Computed values

DFT-r2SCAN run on amorphous mixed oxide of indium, gallium and zinc in the atomic proportions 4:1:1, In atom (bonded to 5 O; 2.26 Å from the defect) at interstitial H (charge +1; as a hydroxyl; nearest metals In at 2.3 Å, In at 2.6 Å, Zn at 2.6 Å, In at 2.6 Å and In at 2.8 Å) (remark: such values missed their lab check, which had only other elements; a learned potential made the glass; the sign means little, as η is near 1) finished: ¹¹⁵In nuclear quadrupole coupling constant (C_Q) = -192 MHz, quadrupolar asymmetry = 0.94
LAK on r2SCAN geometries run on amorphous InGaZnO4 (a-InGaZnO4), In atom (bonded to 5 O and 1 H; to 5 O without the defect; 1.79 Å from the defect) at interstitial H (charge -1; as H on metal; nearest metals Zn at 1.7 Å, In at 1.8 Å, Zn at 2.8 Å, In at 2.8 Å and Ga at 2.9 Å) (remark: such values missed their lab check, which had only other elements; a learned potential made the glass; usually not the lowest form at this charge; the sign means little, as η is near 1) finished: ¹¹⁵In nuclear quadrupole coupling constant (C_Q) = -344 MHz